First-principles data

cubic MnIn2O4 in Fd-3m, +1.5% biaxial strain in the (001) plane, other dimensions held by PET-OMat-S (machine-learned potential) => E_strain 5.169 meV/atom, mean in-plane normal stress in the tension-positive convention 3.893 GPa
orthorhombic CoCu3 in Cmmm, +1% uniaxial strain along [100] by MEAM (force field) => E_strain 0.561 meV/atom, uniaxial stress (tension positive) 1.498 GPa
Hf5C2N3 in I4/mmm, -1.2% uniaxial strain along [001] by PET-OMat-S (machine-learned potential) => E_strain 2.674 meV/atom, uniaxial stress (tension positive) -6.026 GPa
rhombohedral InScO3 in R32, +2.25% shear strain between [1-100] and [0001] by PET-OMat-S (machine-learned potential) => E_strain 1.295 meV/atom, shear stress 1.457 GPa